{"compound": "Bi₂Te₂S", "space_group": "R3̄m", "system": "isolated sheet, number of layers: 1", "method": "PBE+D3(BJ)", "m_e* [m_0]": 0.10}